{"formula": "pristine am-InGaZnO₄ surface", "case": "Hf atom (in C4H12HfN2; bonded to 2 N, and to 3 O of the surface) of the adsorbed product of the step Hf(NMe2)3* → Hf(NMe2)2* + NMe2* (earlier: Hf(NMe2)4 dissociates at its bond to NMe2), adsorbed at an areal density of 0.86/nm²", "xc": "r2SCAN+rVV10", "remark": "one small patch, and a learned potential made the glass; the product may have lower forms", "d_min(Hf–N) [angstrom]": 2.06, "largest bond length d(Hf–N) [angstrom]": 2.26, "length of the shortest bond from hafnium to surface oxygen [angstrom]": 1.92, "longest Hf–O bond length to the surface [angstrom]": 2.23, "height above the topmost non-hydrogen atom of the adsorbate-free surface [angstrom]": 0.2}